DFT results

At the r2SCAN+rVV10 level, AlCdBO<sub>4</sub> (I-4) shows a ΔH<sub>f</sub> of -2.5 eV atom⁻¹.
At the DFT-r2SCAN level, Al<sub>2</sub>PtHf<sub>6</sub> (P-62m) shows a bulk elastic modulus of 130 GPa.
At the DFT-PBEsol level, Ca3SnTe4 (P4/mmm) shows a ρ of 4.97 g/cm3 and an energy above the lowest-energy combination of other phases of 11 meV/atom.
At the r2SCAN+rVV10 level, MgCaO<sub>2</sub> (R-3m) shows a net magnetic moment μ of 0.0 μB per atom.
According to PBE0, PdCa<sub>9</sub>Ba<sub>17</sub>O<sub>27</sub> (Cm) has a computed E<sub>gap</sub> of 4.2 eV.
According to DFT-r2SCAN, Zn<sub>15</sub>Ir(11-20) surface (P-6m2) has a WF of 4.1 eV.
According to DFT-r2SCAN, Ga<sub>3</sub>Co<sub>4</sub>Ti (I4/mmm) has a V/N of 12 Å³/atom.
According to DFT-r2SCAN, Sc3UN4 (I4/mmm) has a bulk elastic modulus of 202 GPa.
At the DFT-r2SCAN level, an interstitial aluminum atom in Mn5Si3-type Zr<sub>5</sub>Si<sub>3</sub> shows a ΔV on adding one Al atom of 16.0 Å3 and a total magnetic moment of the cell with one extra Al atom relative to the pristine cell of 0.00 Bohr magnetons.
According to DFT-r2SCAN, ZrAl3-type InPd<sub>3</sub>(114) surface (I4/mmm) has a ΔE_H* (r2SCAN) of -0.60 eV, a ΔE_O* (r2SCAN) of 1.43 eV and a r2SCAN-calculated ΔΔE_ads(H − O) of -2.03 eV.
According to r2SCAN+rVV10, Na<sub>4</sub>P<sub>2</sub>Se<sub>6</sub> (Cmce) has a ρ of 3.40 g/cm3, an energy above the lowest-energy combination of other phases of -25 meV/atom and an E<sub>coh</sub> per atom of 3.16 eV atom⁻¹.
At the DFT-r2SCAN level, InNb<sub>2</sub>(105) surface (I4/mmm) shows a γ<sub>surf</sub> of 1.9 J/m^2.
At the r2SCAN+rVV10 level, InKSb (P6<sub>3</sub>/mmc) (no spin) shows a ΔH<sub>f</sub> of -0.3 eV atom⁻¹.
According to DFT-r2SCAN, Zr4GaN2 (Cmcm) has a ρ of 7.01 g/cm3, an energy above the lowest-energy combination of other phases of 35 meV/atom, an E<sub>coh</sub> per atom of 6.40 eV atom⁻¹ and a total density of states (TDOS) at E<sub>F</sub> of 0.34 per eV per atom.
At the DFT-r2SCAN level, a dilute Mn impurity in InHf<sub>3</sub>N (Cmcm) shows an E<sub>sol</sub>(Mn) of 0.00 eV, an enthalpy of dissolution per Mn atom at saturation of 0.23 eV and a relaxation volume of the Mn solute of -4.8 Å3.
According to G0W0 with the Bethe-Salpeter equation (from r2SCAN), pyrochlore Y<sub>2</sub>Ge<sub>2</sub>O<sub>7</sub> (Fd-3m) (remark: estimated for the indirect exciton, with the direct one at 5.74 eV) has a computed G0W0+BSE optical gap of 5.57 eV.
According to the study of adsorption in HSE06 (starting from r2SCAN's structures), layered perovskite TiLaKO<sub>4</sub>(001) surface has an E<sub>ads</sub> of OH (HSE06) of 2.51 eV.
According to a fit to the RPA's screening (on r2SCAN's bands), MgZnSeS (P3m1) has a screening parameter of 1.20 Å⁻¹.
At the DFT-PBEsol level, the (111) surface of LuScRu2 (Fm-3m) shows a γ<sub>surf</sub> of 2.1 J/m^2.
At the r2SCAN+rVV10 level, Ru<sub>5</sub>TaSc<sub>4</sub>(215) surface (P4/mmm) shows a WF of 3.8 eV.
At the r2SCAN+rVV10 level, In<sub>4</sub>Bi<sub>2</sub>Se<sub>9</sub>(201) surface (P2<sub>1</sub>/m) (remark: perhaps lowered by a distortion) shows a γ<sub>surf</sub> of 0.4 J/m^2.
At the HSE06 with spin-orbit coupling level, InBiTe (P-3m1) shows a HSE06 band gap reduction due to spin-orbit coupling of 0.00 eV.
At the revTPSS level, Ga<sub>4</sub>Ti<sub>2</sub>Tb (I4/mmm) shows a V/N of 17 Å³/atom.
At the DFT-r2SCAN level, Ca<sub>7</sub>Ge<sub>3</sub>O<sub>2</sub>(010) surface (Cmmm) (remark: on (010), N next to Ca, H to Ca and Ge) shows a dissociation barrier of adsorbed NH<sub>3</sub> (r2SCAN) of 1.06 eV, an activation barrier E<sub>a</sub> for dissociative adsorption of NH<sub>3</sub>(g) calculated with the r2SCAN functional of 0.27 eV and a NH<sub>3</sub> dissociation TS energy (r2SCAN) of 0.269 eV.